{"formula": "AcCl₃ (actinium chloride)", "sg": "P6₃/m", "xc": "r2SCAN+rVV10", "bulk modulus [GPa]": 32}
{"formula": "LiMgPO₄ (lithium magnesium phosphate)", "sg": "R3", "xc": "r²SCAN", "bulk modulus [GPa]": 78}
{"formula": "HfScN", "sg": "R3m", "xc": "r²SCAN", "bulk modulus [GPa]": 146}
{"formula": "Cu5S3", "sg": "C2/m", "xc": "GGA-PBEsol", "bulk modulus [GPa]": 74}
{"formula": "LaCuTeSe", "sg": "P21/c", "xc": "r2SCAN+rVV10", "bulk modulus [GPa]": 62}
{"formula": "InSc₂Au₂AgO₆", "sg": "C2/m", "xc": "r²SCAN", "bulk modulus [GPa]": 141}
{"formula": "Ga₂Zr₅C₃", "sg": "R3̄m", "xc": "r²SCAN", "bulk modulus [GPa]": 147}
{"formula": "Al₂S₃ (aluminium sulfide)", "sg": "R3̄c", "xc": "r²SCAN", "bulk modulus [GPa]": 106}
{"formula": "brownmillerite Sr2In2O5", "sg": "Ima2", "xc": "r²SCAN", "bulk modulus [GPa]": 110}
{"formula": "Al₄ZnPtAs₄", "sg": "I4̄", "xc": "r²SCAN", "bulk modulus [GPa]": 76}
{"formula": "VP₂O₇", "sg": "I2₁2₁2₁", "xc": "r2SCAN+U", "bulk modulus [GPa]": 50}
{"formula": "ZnSn5(PO4)6", "sg": "R3", "xc": "r²SCAN", "bulk modulus [GPa]": 53}